First-principles data

AlH3(N(CH3)3) on the Al/Rh termination of RhAl(110)
functional: r2SCAN+rVV10//rev-vdW-DF2
remark: the same calculation in rev-vdW-DF2 missed its lab check on binding energies
ΔG of adsorption at 200 °C and a pressure of 10 Pa, harmonic adsorbate model: -2.32 eV
ΔG of adsorption at 300 °C and a pressure of 10 Pa, harmonic adsorbate model: -2.06 eV
ΔG of adsorption at 400 °C and a pressure of 10 Pa, harmonic adsorbate model: -1.80 eV

H2O adsorbed on Ir(111)
functional: optB88-vdW//rev-vdW-DF2
remark: the same calculation in rev-vdW-DF2 missed its lab check on binding energies
ΔG of adsorption at 200 °C and a pressure of 10 Pa, harmonic adsorbate model: 0.55 eV
ΔG of adsorption at 300 °C and a pressure of 10 Pa, harmonic adsorbate model: 0.75 eV
ΔG of adsorption at 400 °C and a pressure of 10 Pa, harmonic adsorbate model: 0.96 eV

adsorbed CH3C(CH2)OH on Mo(110)
functional: RPBE//rev-vdW-DF2
remark: the same calculation in rev-vdW-DF2 missed its lab check on binding energies
ΔG of adsorption at 200 °C and a pressure of 10 Pa, harmonic adsorbate model: 0.63 eV
ΔG of adsorption at 300 °C and a pressure of 10 Pa, harmonic adsorbate model: 0.91 eV
ΔG of adsorption at 400 °C and a pressure of 10 Pa, harmonic adsorbate model: 1.19 eV

SiBr2Cl2 adsorbed on Si-terminated C54-TiSi2(111)
functional: rev-vdW-DF2
remark: this method missed its lab check on binding energies
ΔG of adsorption at 200 °C and a pressure of 10 Pa, harmonic adsorbate model: 0.86 eV
ΔG of adsorption at 300 °C and a pressure of 10 Pa, harmonic adsorbate model: 1.12 eV
ΔG of adsorption at 400 °C and a pressure of 10 Pa, harmonic adsorbate model: 1.37 eV

AlH2(dmap) adsorbed on Cu(111), dmap: 1-dimethylamino-2-propoxide
functional: RPBE//rev-vdW-DF2
remark: the same calculation in rev-vdW-DF2 missed its lab check on binding energies; some starts fell apart, so it may be short-lived
ΔG of adsorption at 200 °C and a pressure of 10 Pa, harmonic adsorbate model: 0.79 eV
ΔG of adsorption at 300 °C and a pressure of 10 Pa, harmonic adsorbate model: 1.06 eV
ΔG of adsorption at 400 °C and a pressure of 10 Pa, harmonic adsorbate model: 1.33 eV

adsorbed RuO2 on Ru(0001)
functional: RPBE//rev-vdW-DF2
remark: the same calculation in rev-vdW-DF2 missed its lab check on binding energies
ΔG of adsorption at 200 °C and a pressure of 10 Pa, harmonic adsorbate model: -2.14 eV
ΔG of adsorption at 300 °C and a pressure of 10 Pa, harmonic adsorbate model: -1.86 eV
ΔG of adsorption at 400 °C and a pressure of 10 Pa, harmonic adsorbate model: -1.58 eV

SiH3OC(CH3)(CHC(CH3)(O))(ads) on Rh(111)
functional: optB88-vdW//rev-vdW-DF2
remark: the same calculation in rev-vdW-DF2 missed its lab check on binding energies; a lower, chelated state may have been missed; some starts fell apart, so it may be short-lived
ΔG of adsorption at 200 °C and a pressure of 10 Pa, harmonic adsorbate model: -0.44 eV
ΔG of adsorption at 300 °C and a pressure of 10 Pa, harmonic adsorbate model: -0.14 eV
ΔG of adsorption at 400 °C and a pressure of 10 Pa, harmonic adsorbate model: 0.15 eV

Al(C2H5)Cl2/Al3Ti(110) (Al-terminated)
functional: optB88-vdW//rev-vdW-DF2
remark: the same calculation in rev-vdW-DF2 missed its lab check on binding energies
ΔG of adsorption at 200 °C and a pressure of 10 Pa, harmonic adsorbate model: -0.48 eV
ΔG of adsorption at 300 °C and a pressure of 10 Pa, harmonic adsorbate model: -0.20 eV
ΔG of adsorption at 400 °C and a pressure of 10 Pa, harmonic adsorbate model: 0.07 eV

Al(dmap)(CH3)2 adsorbed on Al/Ni-terminated NiAl(110), dmap: 1-dimethylamino-2-propoxide
functional: r2SCAN+rVV10//rev-vdW-DF2
remark: the same calculation in rev-vdW-DF2 missed its lab check on binding energies
ΔG of adsorption at 200 °C and a pressure of 10 Pa, harmonic adsorbate model: -0.11 eV
ΔG of adsorption at 300 °C and a pressure of 10 Pa, harmonic adsorbate model: 0.18 eV
ΔG of adsorption at 400 °C and a pressure of 10 Pa, harmonic adsorbate model: 0.47 eV

SiH2I2 adsorbed on Mo/Si-terminated tetragonal MoSi2(110)
functional: RPBE//rev-vdW-DF2
remark: the same calculation in rev-vdW-DF2 missed its lab check on binding energies
ΔG of adsorption at 200 °C and a pressure of 10 Pa, harmonic adsorbate model: -0.14 eV
ΔG of adsorption at 300 °C and a pressure of 10 Pa, harmonic adsorbate model: 0.12 eV
ΔG of adsorption at 400 °C and a pressure of 10 Pa, harmonic adsorbate model: 0.38 eV

Al(CH3)F2 adsorbed on Al/Co-terminated CoAl(110)
functional: RPBE//rev-vdW-DF2
remark: the same calculation in rev-vdW-DF2 missed its lab check on binding energies; some starts fell apart, so it may be short-lived
ΔG of adsorption at 200 °C and a pressure of 10 Pa, harmonic adsorbate model: 0.39 eV
ΔG of adsorption at 300 °C and a pressure of 10 Pa, harmonic adsorbate model: 0.66 eV
ΔG of adsorption at 400 °C and a pressure of 10 Pa, harmonic adsorbate model: 0.92 eV

CoCl2/CoSi2(111) (Si-terminated)
functional: rev-vdW-DF2
remark: this method missed its lab check on binding energies
ΔG of adsorption at 200 °C and a pressure of 10 Pa, harmonic adsorbate model: -2.20 eV
ΔG of adsorption at 300 °C and a pressure of 10 Pa, harmonic adsorbate model: -1.93 eV
ΔG of adsorption at 400 °C and a pressure of 10 Pa, harmonic adsorbate model: -1.66 eV

Hdmap adsorbed on Al-terminated θ-CuAl2(001), Hdmap: 1-dimethylamino-2-propanol
functional: rev-vdW-DF2
remark: this method missed its lab check on binding energies
ΔG of adsorption at 200 °C and a pressure of 10 Pa, harmonic adsorbate model: 0.19 eV
ΔG of adsorption at 300 °C and a pressure of 10 Pa, harmonic adsorbate model: 0.49 eV
ΔG of adsorption at 400 °C and a pressure of 10 Pa, harmonic adsorbate model: 0.78 eV

SiBr3CH3 adsorbed on Si-terminated TiSi(210) (axes b < c < a)
functional: optB88-vdW//rev-vdW-DF2
remark: the same calculation in rev-vdW-DF2 missed its lab check on binding energies
ΔG of adsorption at 200 °C and a pressure of 10 Pa, harmonic adsorbate model: 0.41 eV
ΔG of adsorption at 300 °C and a pressure of 10 Pa, harmonic adsorbate model: 0.67 eV
ΔG of adsorption at 400 °C and a pressure of 10 Pa, harmonic adsorbate model: 0.92 eV